At the RPBE ΔSCF on r²SCAN+rVV10 geometries level, a surface Mo atom (bonded to 10 Mo, and to Al of the adsorbate; level with the adsorbate-free surface's top heavy atom; one of 2 alike) beside the adsorbed product of the step AlMe2* → AlMe* + Me* (earlier: AlMe3 monomer dissociates at its bond to Me) on bare Mo(110) (coverage 0.89 per nm²) (remark: its lab check passed, but had no case like this; the product may have lower forms) shows a BE(Mo 3d5/2) relative to the Fermi edge with single-line experimental calibration of 227.53 eV and a ΔBE(Mo 3d5/2) vs. the substrate peak of -0.36 eV.